DFT results

Fe3In in Pm-3m, #221 / DFT-r2SCAN / net magnetization 1.94 μB per atom
Mn2NiGa in I4/mmm / DFT-r2SCAN / mass per unit volume 7.60 g/cm3 / E_compound − E_competing phases 54 meV atom⁻¹ / cohesive energy per atom 3.72 eV per atom / N(E_F) 0.64 per eV per atom
InV3O8 in C2, #5 / r2SCAN+U / formation energy -2.33 eV per atom
Ti5V2N8 in I4/mmm, #139 / DFT-r2SCAN / average volume per atom 9.7 A^3/atom
HfTi2O6 in R-3m, #166 / DFT-r2SCAN / formation energy -3.21 eV per atom
NiAuNO5 in P1, #1 / r2SCAN+rVV10 / average volume per atom 12.7 A^3/atom
Ti2GaSi in Pmma, #51 / DFT-r2SCAN / mass per unit volume 5.20 g/cm3 / E_compound − E_competing phases 52 meV atom⁻¹ / cohesive energy per atom 4.85 eV per atom / N(E_F) 0.64 per eV per atom
W2Mo2Mn in P4/nmm, #129 / DFT-r2SCAN / average volume per atom 15.6 A^3/atom